Calculated properties

crystal & space group & system & functional & remark & result \\
\hline
Pt3RuCa2Si4 & P-4m2, No. 115 & neutral Pt vacancy defect (VPt) (5-fold site), simulation box of 30 atoms & HSE06 & - & density of electronic states g(E) within roughly 0.4 eV on either side of the Fermi level 0.287 states/eV per atom \\
PbSnBaTe3 & C2/m, No. 12 & - & r²SCAN & - & mean interatomic distance between lead and its 6 nearest neighbouring atoms 3.289 Å; mean interatomic distance between tin and its 6 nearest neighbouring atoms 3.251 Å \\
1T-PtSe2 & P-3m1 & Fe substituting for Pt, 1 in 9 & rev-vdW-DF2 & - & energy of substitution 0.33 eV \\
Li3Co2Ti2Hf & Ama2, No. 40 & - & OFR2 & doubtful: it includes the strain energy of another functional's geometry & mixing energy relative to Hf3Co2Li3 and Ti3Co2Li3 in the P-62m structure 14.36 meV per atom \\
Mg4Au3Ga & P4/mmm & (110) surface, 11.6 Å film & PET-OMat-S (machine-learned potential) & - & surface energy γ 0.74 J m-2 \\
NiCu4 & I4/m, No. 87 & - & PET-OMat-S (machine-learned potential) & - & bulk modulus K 156 GPa \\
GaIr2Ta & I4/mmm, No. 139 & (100)-oriented surface, film thickness 8.0 Å & r²SCAN & - & mean nearest-neighbor separation 2.679 Å; distance between the top and bottom atomic planes of the slab 6.554 Å; min. internuclear distance 2.636 Å \\
Sn5Ge8Si & Imm2, No. 44 & Al-for-Ge substitution (AlGe) (site 6 of 8), 1-in-16 replacement & LDA & - & density of electronic states g(E) within roughly 0.4 eV on either side of the Fermi level 0.130 states/eV per atom \\
PtPdGe & I-4m2, No. 119 & (100)-oriented surface, film thickness 7.9 Å & HSE06 & - & density of electronic states g(E) within roughly 0.2 eV on either side of the Fermi level 0.473 states/eV per atom \\
MoWSi3C5 & R3m, No. 160 & - & HSE06 & - & density of electronic states g(E) within roughly 0.4 eV on either side of the Fermi level 0.270 states/eV per atom \\
Sc4SbTe3 & I4/mmm, No. 139 & (100)-oriented surface, film thickness 14.5 Å & r²SCAN+SOC & - & work function Φ 3.36 eV \\
Ni3Pt & P6_3/mmc, No. 194 & - & HSE06 & doubtful: the cells may be in different spin or electronic states, so their differences needn't come from the stated change & density of electronic states g(E) within roughly 0.4 eV on either side of the Fermi level 0.397 states/eV per atom; spin polarization near the Fermi level -52.66 %; maximum spin magnetic moment on a single atom 1.067 Bohr magnetons \\
CaBa4F10 & I4/m, No. 87 & (101)-oriented surface, film thickness 10.2 Å & HSE06 & - & VBM depth below vacuum 8.41 eV \\
SnCdAsSb & R3m, No. 160 & - & PBEsol & - & lowest zone-centre optic mode frequency (negative when imaginary) 35.14 1/cm \\
trigonal lithium niobate & - & Cr-for-Nb substitution (CrNb), 1-in-8 replacement & GAM & - & total spin moment m_s of the cell 1 Bohr magnetons; maximum spin magnetic moment on a single atom 1.144 Bohr magnetons \\
Hf2Se3 & R-3, No. 148 & neutral Hf vacancy defect (VHf) (site 1 of 3), supercell size: 30 atoms, chemical potential limit: Se-rich & LDA & doubtful: it includes the strain energy of another functional's geometry & energy of formation -2.54 eV \\
La4CaSe5 & I4/m, No. 87 & neutral antisite Ca on the La sublattice (CaLa), 30-atom supercell, referenced to the pure elements & HSE06 & doubtful: it includes the strain energy of another functional's geometry & energy of formation 0.15 eV \\
PdRuV6 & Pm-3, No. 200 & - & r²SCAN+D3(BJ) & - & density of electronic states g(E) within roughly 0.4 eV on either side of the Fermi level 0.871 states/eV per atom \\
BiAuMgTe3 & P2_1/m, No. 11 & (110)-oriented surface, film thickness 7.8 Å & HSE12s & - & theoretical minimum direct band gap 1.599 eV \\
FeMnBaAs2 & I-4m2, No. 119 & neutral Fe vacancy defect (VFe), 25-atom supercell, referenced to the pure elements & r²SCAN & doubtful & energy of formation 0.11 eV \\
SnHf2SSe5 & P3m1, No. 156 & Al-for-Sn substitution (AlSn), 1-in-4 replacement & r²SCAN+rVV10 & doubtful: the moment doesn't fit the electron count, so bands are partly filled on this k-mesh & total spin moment m_s of the cell 0.685 Bohr magnetons; maximum spin magnetic moment on a single atom 0.070 Bohr magnetons \\
Ga3InN4 & I-42m, No. 121 & - & r²SCAN & - & mean atomic volume 12.3 Å3/atom \\
Y8Sb3Te4S & R-3m, No. 166 & Sn-for-Sb substitution (SnSb), 1-in-6 replacement & MACE-MPA-0 (machine-learned potential) & - & energy of substitution 0.70 eV \\
diamond-cubic Ge & Fd-3m & - & r²SCAN & - & density of electronic states g(E) within roughly 0.4 eV on either side of the Fermi level 0.028 states/eV per atom \\